Computed values

- monoclinic BaSbS₃ [No. 14], gap: G0W0, wavelength: 589, thickness: 500: r2SCAN with independent particles and G0W0's gap, at 589 nm index of refraction at λ = 589 nm (if hν is below the direct bandgap) 2.33, refractive-index anisotropy Δn at 589 nm (when below the direct energy gap) 0.069
- Li2FeGaTe4 [P-4m2]: r2SCAN+rVV10 ΔH_f -0.5 eV per atom